At the PBEsol ΔSCF on r2SCAN+rVV10 geometries level, a Cl atom (bonded to Nb, and to Al of the surface; one of 3 alike) of intact adsorbed NbCl5 on clean α-Al$_2$O$_3$(0001) (coverage 0.73 per nm²) (remark: its lab check passed, but had no case like this; at best metastable, as a reacted form is lower) shows a core-level Cl 2p3/2 binding energy (from the vacuum level of the adsorbate-free surface, calibrated to one measured line) of 204.64 eV.